Simulation summary

Crystal & Symmetry & System & Method & Remark & Result \\
\hline
zinc oxide & P6$_3$mc, no. 186 & wurtzite structure, under a constant hydrostatic tension of 2 GPa, in tension along [0001], other stresses relaxed, stress and strain counted from the hydrostatic state & HSE06 on r2SCAN geometries & not checked against measurements & estimated ideal tensile strength σ$_{ideal}$ at the r2SCAN peak-stress strain 23.4 GPa \\
tungsten carbide & P$\bar{6}$m2, no. 187 & WC-type structure, under a constant hydrostatic tension of 2 GPa, in tension along [0001], other stresses relaxed, stress and strain counted from the hydrostatic state & RPBE & not checked against measurements; in r2SCAN an instability sets in before the peak & theoretical tensile strength, taken at the first true-stress peak 99.0 GPa; engineering tensile strain at peak stress 27.5 % \\
Cu & Fm-3m & ordered alloy with Be on 1 of 16 Cu sites, neutral Cu15Be cell of symmetry Im-3m, in tension along [110], other stresses relaxed & RPBE & not checked against measurements; earlier instabilities weren't tested & theoretical tensile strength, taken at the first true-stress peak 3.84 GPa; engineering tensile strain at peak stress 6.2 %; relative change in ideal tensile strength (ITS) compared with the undoped material -13.4 % \\
CdS & P63mc & wurtzite structure, in tension along [0001], other stresses relaxed & r2SCAN & this method missed its lab check & theoretical tensile strength, taken at the first true-stress peak 10.7 GPa; σ$_{ideal}$/E 0.167 \\